Calculated properties

| compound | space group | theory | high-frequency dielectric constant ε∞ (r2SCAN) |
|---|---|---|---|
| CaIn₂P₂ | P6₃/mmc | r2SCAN | 10.14 |